compound & theory & work of separation [J/m2] & shortest interatomic distance across the interface [Å] & interface dipole Δ [eV] \\
\hline
R-3m GaGeTe(0001) on R3m MoS2(0001) & r2SCAN+rVV10 & 0.25 & 3.60 & -0.13 \\